Calculated properties

Formula; Symmetry; System; Functional; Work function [eV]
Rb2MgMn2ZnAs4; C222; (010) surface; r2SCAN meta-GGA; 1.86
Mg₂HfN₃(10-1); C2/m; -; r2SCAN meta-GGA; 4.69